Ca2ScPd4Ge3 in P-4m2 by PBEsol => lowest Γ-point phonon frequency excluding acoustic modes (imaginary reported as negative) 51.72 1/cm
C5H8NO3PS in P21/c, at 4.5 GPa by r2SCAN+D3(BJ) => lowest Γ-point phonon frequency excluding acoustic modes (imaginary reported as negative) 61.69 1/cm
Al3N2As in I-4m2 by LDA => lowest Γ-point phonon frequency excluding acoustic modes (imaginary reported as negative) 131.6 1/cm
ordered Mo0.25W0.75Co2 in P-4m2 by PBEsol => lowest Γ-point phonon frequency excluding acoustic modes (imaginary reported as negative) -64.33 1/cm
CaMg6La in P-6m2 by BEEF-vdW => lowest Γ-point phonon frequency excluding acoustic modes (imaginary reported as negative) 43.88 1/cm
SmHfSi in I4/mmm by SevenNet-l3i5 (machine-learned potential) => lowest Γ-point phonon frequency excluding acoustic modes (imaginary reported as negative) 70.01 1/cm
Sr2In6Cd in P-3m1 by MACE-MPA-0 (machine-learned potential) => lowest Γ-point phonon frequency excluding acoustic modes (imaginary reported as negative) 27.18 1/cm
MgPdPtGe2 in I-4m2 by MACE-MPA-0 (machine-learned potential) => lowest Γ-point phonon frequency excluding acoustic modes (imaginary reported as negative) 28.21 1/cm
La4AlSbSe2 in P2/m by r2SCAN => lowest Γ-point phonon frequency excluding acoustic modes (imaginary reported as negative) 67.73 1/cm
RuAl5 in P4/mmm by PET-OMat-S (machine-learned potential) => lowest Γ-point phonon frequency excluding acoustic modes (imaginary reported as negative) 77.23 1/cm
Ge3SSe5 in P31m by rev-vdW-DF2 => lowest Γ-point phonon frequency excluding acoustic modes (imaginary reported as negative) 65.44 1/cm
V2MoGe in Ama2 by SevenNet-0 (machine-learned potential) => lowest Γ-point phonon frequency excluding acoustic modes (imaginary reported as negative) 114.0 1/cm